Simulation summary

According to MS-B86bl, Pd3In4 in C2/m has a density of electronic states g(E) within roughly 0.2 eV on either side of the Fermi level of 0.374 states/eV per atom.
At the PBEsol level, yttrium antimonide (YSb) in P4/mmm shows a density of electronic states g(E) within roughly 0.2 eV on either side of the Fermi level of 0.940 states/eV per atom and a ⟨vF⟩ of 3.512 10⁵ m/s.
At the HSE06 level, Ir2NiCu2Al5 in Cm shows a density of electronic states g(E) within roughly 0.2 eV on either side of the Fermi level of 0.318 states/eV per atom.
According to LDA+SOC, WNi7 in I4/mmm has a density of electronic states g(E) within roughly 0.2 eV on either side of the Fermi level of 1.039 states/eV per atom.